Calculated properties

| formula | case | functional | remark | result |
|---|---|---|---|---|
| reaction Al(N(CH3)2)(CH3)* → Al(N(CH3)2)* + CH3* on Mo(111) | - | r2SCAN+rVV10//rev-vdW-DF2 | the same calculation in rev-vdW-DF2 missed its lab check | intrinsic activation energy of the surface step, from the adsorbed reactant 0.49 eV |
| the reaction CHCHC* → CHC* + CH* on Rh(111) | - | rev-vdW-DF2 | this method missed its lab check | intrinsic activation energy of the surface step, from the adsorbed reactant 1.14 eV |
| HCN* → CH* + N* over Ir(111) with a CH precoverage of 5.8 per nm² | 1.03 nm² cell | r2SCAN+rVV10//rev-vdW-DF2 | the same calculation in rev-vdW-DF2 missed its lab check on clean surfaces' barriers | intrinsic activation energy of the surface step, from the adsorbed reactant 1.28 eV; ETS − E(separately adsorbed products) 1.88 eV; transition-state energy referenced to the vapour-phase reactant 0.16 eV; transition-state destabilization relative to the clean surface, both energies referenced to the gas (positive = less stable) 0.96 eV |
| *CHCHC → *CCHC + *H over Ru(0001) | - | r2SCAN+rVV10//rev-vdW-DF2 | the same calculation in rev-vdW-DF2 missed its lab check | intrinsic activation energy of the surface step, from the adsorbed reactant 0.66 eV |
| CHC(CH)N(ads) → CHCCH(ads) + N(ads) on CoSi2(111) (Si termination, Si precoverage 16.1 nm⁻²) | 1.12 nm² cell | RPBE//rev-vdW-DF2 | - | intrinsic activation energy of the surface step, from the adsorbed reactant 0.98 eV; transition-state destabilization relative to the clean surface, both energies referenced to the gas (positive = less stable) 0.51 eV |
| CH3C(CH2)NC(CH3)NC(CH2)CH3* → CH3C(CH2)NC(CH3)NC(CH2)CH2* + H* step on the Ni-terminated δ-Ni2Si(100) slab (axes b < a < c) | - | r2SCAN+rVV10//rev-vdW-DF2 | the same calculation in rev-vdW-DF2 missed its lab check | intrinsic activation energy of the surface step, from the adsorbed reactant 0.81 eV |
| reaction Cu(hfac)2* → Cu(hfac)* + hfac* on Al-terminated θ-CuAl2(001) precovered with 2.7 CH3 per nm² | 1.83 nm² cell, hfac: hexafluoroacetylacetonate | optB88-vdW//rev-vdW-DF2 | the same calculation in rev-vdW-DF2 missed its lab check on clean surfaces' barriers; the surface itself rearranges; it may split as it lands; the saddle has no imaginary mode on a rigid slab | intrinsic activation energy of the surface step, from the adsorbed reactant 0.08 eV |
| reaction C2H2* → 2 CH* on Si-terminated tetragonal MoSi2(112) | - | rev-vdW-DF2 | this method missed its lab check; the surface itself rearranges | intrinsic activation energy of the surface step, from the adsorbed reactant 1.09 eV; transition-state energy referenced to the vapour-phase reactant -1.24 eV |
| cleavage of bromine from surface-bound AlBr2I, with AlBrI and Br both staying adsorbed, on Al3Ti(110) terminated by aluminum | - | optB88-vdW//rev-vdW-DF2 | the same calculation in rev-vdW-DF2 missed its lab check | intrinsic activation energy of the surface step, from the adsorbed reactant 0.10 eV; transition-state energy referenced to the vapour-phase reactant -2.15 eV |
| Co(CH2CHCH2)(CO)* dissociation to Co(CO)* + CH2CHCH2* on Si-precovered CoSi(100) (Co/Si termination, 12.8 Si adatoms nm⁻²) | 1.17 nm² cell | optB88-vdW//rev-vdW-DF2 | the same calculation in rev-vdW-DF2 missed its lab check on clean surfaces' barriers; the surface itself rearranges; the layer rearranges into a higher form than its reference, and a lower one may exist | intrinsic activation energy of the surface step, from the adsorbed reactant 1.02 eV; ETS − E(separately adsorbed products) 1.80 eV; transition-state destabilization relative to the clean surface, both energies referenced to the gas (positive = less stable) 0.40 eV |
| surface reaction CH3NH2(a) → CH3(a) + NH2(a) on NiSi(010) terminated by both Ni and Si atoms (cell with b < a < c) | - | r2SCAN+rVV10//rev-vdW-DF2 | the same calculation in rev-vdW-DF2 missed its lab check | intrinsic activation energy of the surface step, from the adsorbed reactant 2.10 eV; transition-state energy referenced to the vapour-phase reactant 0.46 eV |
| fragmentation of adsorbed SiICH3 into CH3 and SiI adspecies on Si-terminated TiSi2(111), Strukturbericht C54 | - | RPBE//rev-vdW-DF2 | - | intrinsic activation energy of the surface step, from the adsorbed reactant 1.27 eV |
| *HCN → *CN + *H on the Al/Rh-terminated RhAl(110) facet | - | rev-vdW-DF2 | this method missed its lab check | intrinsic activation energy of the surface step, from the adsorbed reactant 0.84 eV; transition-state energy referenced to the vapour-phase reactant -0.49 eV |
| reaction BOCH(CH2N(CH3)2)(CH3)* → dmap* + B* on Ni(111) | dmap: 1-dimethylamino-2-propoxide | rev-vdW-DF2 | this method missed its lab check | intrinsic activation energy of the surface step, from the adsorbed reactant 2.34 eV |
| dissociation of adsorbed Al(CH3)2F into adsorbed Al(CH3)F and CH3 on the Al-terminated Al3Ta(110) surface | - | r2SCAN+rVV10//rev-vdW-DF2 | the same calculation in rev-vdW-DF2 missed its lab check; the saddle has no imaginary mode on a rigid slab | intrinsic activation energy of the surface step, from the adsorbed reactant 0.52 eV; transition-state energy referenced to the vapour-phase reactant -1.31 eV |
| *CH3O → *CH3 + *O on the Al/Sc-terminated Al3Sc(111) facet | - | rev-vdW-DF2 | this method missed its lab check | intrinsic activation energy of the surface step, from the adsorbed reactant 1.03 eV |
| SiH2Cl* → SiH2* + Cl* step on the Si-terminated RhSi(011) slab (MnP prototype, axes b < a < c) | - | rev-vdW-DF2 | this method missed its lab check | intrinsic activation energy of the surface step, from the adsorbed reactant 0.10 eV |
| elementary step Mo(NH)Cl4* → MoCl4* + NH* on the Mo/N termination of β-Mo2N(001) | - | optB88-vdW//rev-vdW-DF2 | the same calculation in rev-vdW-DF2 missed its lab check | intrinsic activation energy of the surface step, from the adsorbed reactant 1.08 eV |
| *CH3NC → *CH2NC + *H over Co(0001) | - | optB88-vdW//rev-vdW-DF2 | the same calculation in rev-vdW-DF2 missed its lab check | intrinsic activation energy of the surface step, from the adsorbed reactant 1.10 eV |
| *CHCHCHCHCH → *CHCHCHCHC + *H over W(110) | - | r2SCAN+rVV10//rev-vdW-DF2 | the same calculation in rev-vdW-DF2 missed its lab check | intrinsic activation energy of the surface step, from the adsorbed reactant 0.43 eV |
| splitting of adsorbed HCN into adsorbed CN and one hydrogen adatom on the silicon-terminated (210) face of TiSi (axis lengths b < c < a) | - | r2SCAN+rVV10//rev-vdW-DF2 | the same calculation in rev-vdW-DF2 missed its lab check | intrinsic activation energy of the surface step, from the adsorbed reactant 1.14 eV; transition-state energy referenced to the vapour-phase reactant -0.78 eV |
| the reaction Ru(dmbd)(CO)3* → Ru(dmbd)(CO)2* + CO* on Al-terminated RuAl(100) | dmbd: 2,3-dimethylbutadiene | r2SCAN+rVV10//rev-vdW-DF2 | the same calculation in rev-vdW-DF2 missed its lab check | intrinsic activation energy of the surface step, from the adsorbed reactant 0.74 eV; transition-state energy referenced to the vapour-phase reactant -0.50 eV |
| the reaction SiH2I2* → SiHI2* + H* on Si-terminated HfSi(210) (axes b < c < a) | - | optB88-vdW//rev-vdW-DF2 | the same calculation in rev-vdW-DF2 missed its lab check; it probably has a faster way to split | intrinsic activation energy of the surface step, from the adsorbed reactant 0.21 eV; transition-state energy referenced to the vapour-phase reactant -1.80 eV |
| the reaction SiCl3I* → SiCl2I* + Cl* on Si-terminated PtSi(011) (axes b < a < c) | - | RPBE//rev-vdW-DF2 | further bonds break past the saddle; the reactant is unbound in this method, so this means little | intrinsic activation energy of the surface step, from the adsorbed reactant 0.61 eV |
| splitting of CH3N(C)CH2CH2N(CH)CH3* into CH3N(C)CH2CH2NCH3* + CH* on the mixed aluminum/nickel-terminated NiAl(110) surface | - | RPBE//rev-vdW-DF2 | - | intrinsic activation energy of the surface step, from the adsorbed reactant 0.63 eV |
| *HfCl2 → *HfCl + *Cl on the Hf/N-terminated HfN(100) facet | - | RPBE//rev-vdW-DF2 | - | intrinsic activation energy of the surface step, from the adsorbed reactant 1.25 eV |
| reaction NbCp(CO)2* → Nb(CO)2* + (Cp)* on Si-terminated NbSi2(10-12) | - | r2SCAN+rVV10//rev-vdW-DF2 | the same calculation in rev-vdW-DF2 missed its lab check; a much lower path may exist; DFT didn't follow the whole path | intrinsic activation energy of the surface step, from the adsorbed reactant 2.51 eV |
| reaction HBr* → Br* + H* on Si-terminated ZrSi2(021) (axes c < a < b) | - | r2SCAN+rVV10//rev-vdW-DF2 | the same calculation in rev-vdW-DF2 missed its lab check; the saddle is mainly another motion than the bond's breaking | intrinsic activation energy of the surface step, from the adsorbed reactant 0.11 eV; transition-state energy referenced to the vapour-phase reactant -0.21 eV |
| *CH3C(CH)O → *CH3C(C)O + *H over Cu(111) | - | RPBE//rev-vdW-DF2 | - | intrinsic activation energy of the surface step, from the adsorbed reactant 1.53 eV |
| the reaction cyclo[CCHCHCHCH]* → cyclo[CCCHCHCH]* + H* on Si-terminated TaSi2(10-12) | - | RPBE//rev-vdW-DF2 | - | intrinsic activation energy of the surface step, from the adsorbed reactant 1.10 eV |
| the reaction Al(CH3CH(CH2)CH3)Cl* → Al(CH3CH(CH2)CH3)* + Cl* on Al-terminated γ-TiAl(110) | - | RPBE//rev-vdW-DF2 | - | intrinsic activation energy of the surface step, from the adsorbed reactant 0.16 eV |
| Al(Me-amd)I* → AlI* + Me-amd* on the Al/Co-terminated CoAl(110) surface | Me-amd: N,N'-dimethylacetamidinate | optB88-vdW//rev-vdW-DF2 | the same calculation in rev-vdW-DF2 missed its lab check; a bond is so stretched that an adsorbate may be little more than its pieces; the barrier may be far too high, as the path may not begin at the reactant's lowest pose | intrinsic activation energy of the surface step, from the adsorbed reactant 0.91 eV |